At the hybrid DFT (HSE06) level, a Sn-for-Bi substitution (SnBi) in YTl2BiS4 [P2/m, monoclinic] (sublattice concentration 1/4) (remark: doubtful: it includes the strain energy of another functional's geometry) shows an energy of substitution of 0.53 eV.
At the PET-MAD-S 1.6 (machine-learned potential) level, Zr2AuAg [I4/mmm, tetragonal] (remark: without LO-TO splitting) shows a highest optical phonon frequency at Γ of 222 cm^-1.